At the LAK level, Ti2C (Fd-3m) shows a volume of 13.7 Å^3/atom.

According to SOGGA11, Ca2BiBr (No. 166) (+2% [0001] uniaxial strain) has a volume of 38.0 Å^3/atom.

According to r2SCAN, Y2Cu2GeSn (No. 156) has a volume of 20.2 Å^3/atom.

According to r²SCAN+rVV10, CuAu5 (Cmmm) has a volume of 16.3 Å^3/atom.

According to HISS, Al2Si2S3O3 (No. 1) has a volume of 14.2 Å^3/atom.

According to r2SCAN, In2PAs (P3m1) (-1.2% biaxial strain in the (0001) plane) has a volume of 26.6 Å^3/atom.

According to MACE-MPA-0 (machine-learned potential), TaMo2Mn (No. 71) has a volume of 15.3 Å^3/atom.

According to vdW-DF3-opt2, Cd2ScZn (F-43m) has a volume of 19.0 Å^3/atom.